We ran r2SCAN on Mg12PdIn3 (#123) and found that its Pd 4d PDOS per atom integrated over occupied states is 9.7, its band center ε_4d − E_F of occupied Pd states is -3.08 eV, its In 5s PDOS per atom integrated over occupied states is 1.7, its band center ε_5s − E_F of occupied In states is -5.59 eV, its In 5p PDOS per atom integrated over occupied states is 3.6 and its band center ε_5p − E_F of occupied In states is -2.50 eV. When BaReO4 (#88) is calculated with r2SCAN, the Ba 5p PDOS per atom integrated over occupied states is 5.9, the occupied Ba 5p band center relative to the valence band maximum is -12.95 eV, the Re 5d PDOS per atom integrated over occupied states is 4.1, the occupied Re 5d band center relative to the valence band maximum is -6.72 eV, the O 2p PDOS per atom integrated over occupied states is 4.8 and the occupied O 2p band center relative to the valence band maximum is -5.14 eV. We ran r2SCAN+rVV10 on CsTmS2 (#194) and found that its Cs 5p PDOS per atom integrated over occupied states is 5.9, its occupied Cs 5p band center relative to the valence band maximum is -8.04 eV, its Tm 5d PDOS per atom integrated over occupied states is 1.8, its S 3p PDOS per atom integrated over occupied states is 4.9 and its occupied S 3p band center relative to the valence band maximum is -1.45 eV. When V4WFe (#123) is calculated with r2SCAN, the V 3d PDOS per atom integrated over occupied states is 4.0, the band center ε_3d − E_F of occupied V states is -1.57 eV, the W 5d PDOS per atom integrated over occupied states is 5.1, the band center ε_5d − E_F of occupied W states is -2.29 eV, the Fe 3d PDOS per atom integrated over occupied states is 6.8 and the band center ε_3d − E_F of occupied Fe states is -2.59 eV. We ran r2SCAN+rVV10 on Bi2S2BrCl (#25) and found that its Bi 6s PDOS per atom integrated over occupied states is 2.0, its occupied Bi 6s band center relative to the valence band maximum is -9.70 eV, its Bi 6p PDOS per atom integrated over occupied states is 2.0, its S 3p PDOS per atom integrated over occupied states is 4.7, its occupied S 3p band center relative to the valence band maximum is -2.04 eV and its Br 4p PDOS per atom integrated over occupied states is 5.4. We ran r2SCAN+U on YFeO3 (P63/mmc) and found that its Y 4d PDOS per atom integrated over occupied states is 1.2, its occupied Y 4d band center relative to the valence band maximum is -3.13 eV, its Fe 3d PDOS per atom integrated over occupied states is 5.7, its occupied Fe 3d band center relative to the valence band maximum is -5.84 eV, its O 2p PDOS per atom integrated over occupied states is 5.1 and its occupied O 2p band center relative to the valence band maximum is -2.59 eV. We ran r2SCAN on Sr2Rh2Al3 (#12) and found that its Rh 4d PDOS per atom integrated over occupied states is 8.7, its band center ε_4d − E_F of occupied Rh states is -2.47 eV, its Al 3p PDOS per atom integrated over occupied states is 2.3 and its band center ε_3p − E_F of occupied Al states is -2.72 eV. When (NH4)2TiF5 (#62) is calculated with r2SCAN+U+rVV10, the N 2p PDOS per atom integrated over occupied states is 4.2, the occupied N 2p band center relative to the valence band maximum is -9.87 eV, the H 1s PDOS per atom integrated over occupied states is 0.4, the occupied H 1s band center relative to the valence band maximum is -9.90 eV, the Ti 3d PDOS per atom integrated over occupied states is 2.0 and the occupied Ti 3d band center relative to the valence band maximum is -3.62 eV. When CsScGeBr6 (P312) is calculated with r2SCAN+rVV10, the Cs 5p PDOS per atom integrated over occupied states is 6.0, the occupied Cs 5p band center relative to the valence band maximum is -7.32 eV, the Sc 3d PDOS per atom integrated over occupied states is 1.5, the Ge 4s PDOS per atom integrated over occupied states is 2.0, the occupied Ge 4s band center relative to the valence band maximum is -5.75 eV and the Ge 4p PDOS per atom integrated over occupied states is 1.6. We ran r2SCAN on YbRhGe (Pnma) and found that its Yb 5d PDOS per atom integrated over occupied states is 1.9, its band center ε_5d − E_F of occupied Yb states is -3.45 eV, its Yb 4f PDOS per atom integrated over occupied states is 13.7, its band center ε_4f − E_F of occupied Yb states is -0.29 eV, its Rh 4d PDOS per atom integrated over occupied states is 8.4 and its band center ε_4d − E_F of occupied Rh states is -2.60 eV. When CuPtSbO6 (#15) is calculated with r2SCAN+U, the Sb 5p PDOS per atom integrated over occupied states is 1.0, the occupied Sb 5p band center relative to the valence band maximum is -5.39 eV, the O 2p PDOS per atom integrated over occupied states is 4.9 and the occupied O 2p band center relative to the valence band maximum is -3.52 eV. We ran r2SCAN on BaCa2Au9 (#166) and found that its Ba 5p PDOS per atom integrated over occupied states is 6.0, its band center ε_5p − E_F of occupied Ba states is -13.88 eV, its Au 5d PDOS per atom integrated over occupied states is 9.8 and its band center ε_5d − E_F of occupied Au states is -4.63 eV.